First-principles data

Calculations on the gas-phase reaction MoCl5 + SiH(NH2)3 → MoHCl4 + SiCl(NH2)3 (second reactant: a molecular model of a hydride on nitride; surface modeled: silicon nitride) with ωB97X-D3(BJ) yield a doublet TS entropy relative to isolated reactants (T = 298 K, p = 1 bar) of -193.2 J/(mol K) and a ΔZPVE from the separated reactants to the doublet TS of 4.4 kJ mol⁻¹.
Calculations on near-interfacial V_O in an amorphous SiO2/InGaZnO4 bilayer, both layers amorphous (2.2 Å into the amorphous InGaZnO4 from interface 2, total charge +2, reaction: H in the O vacancy + H on a nearby anion → the vacancy + H2) with HSE06 + transition-state theory with a kT/h prefactor (remark: one path at one site in one model; the reactants have a lower arrangement; not checked against measurements) yield a log10 of the forward rate constant (s⁻¹) from the ZPE-corrected barrier at 125 °C of -0.1 and a log10 of the forward rate constant (s⁻¹) from the ZPE-corrected barrier at 400 °C of 5.4.